Calculated properties

Lu2MoO5 (space group P2/m)
functional: r²SCAN
ρ_calc: 8.66 g/cm3
E_compound − E_competing phases: 42 meV/atom
cohesion energy: 6.75 eV/atom

Ti5As2 (space group #123)
functional: r²SCAN+rVV10
ρ_calc: 5.53 g/cm3
E_compound − E_competing phases: 289 meV/atom
cohesion energy: 4.94 eV/atom
electronic DOS g(E_F): 0.66 per eV per atom

Ti3O12S2 (space group #66)
functional: r²SCAN+U+rVV10
magnetic moment per atom: 0.00 Bohr magnetons per atom

CoCuNa2F7 (space group #15)
functional: r²SCAN+U
maximum altermagnetic spin splitting: 0.35 eV
mean altermagnetic spin-splitting energy ⟨ΔE⟩: 0.136 eV
E(lowest non-altermagnetic order) − E(lowest altermagnetic order): 14.7 meV per magnetic atom

Co3MoN4 (space group R3m), (10-11) surface
functional: r²SCAN
remark: perhaps lowered by a distortion
surface energy per unit area: 1.87 J/m^2

In2SiF6 (space group #225)
functional: r²SCAN+rVV10
bulk elastic modulus: 28 GPa

NiSi2S5 (space group #62), non-spin-polarized
functional: r²SCAN+rVV10
calculated VBM–CBM gap: 0.96 eV

TaSc2FeS6 (space group #12)
functional: r²SCAN+rVV10
cell volume per atom: 20.8 Å^3/atom

LiPt2Al (space group P4/mmm), (001) surface
functional: r²SCAN
surface energy per unit area: 1.73 J/m^2

Mn6PtSi (space group P-6m2), (11-20) surface
functional: r²SCAN
WF: 3.81 eV

Cu3O2F2 (space group #14)
functional: r²SCAN+U+rVV10
G-modulus: 43 GPa
E: 114 GPa

Mn2LaCa3Ge2O12 (space group #2)
functional: HSE
calculated VBM–CBM gap: 0.00 eV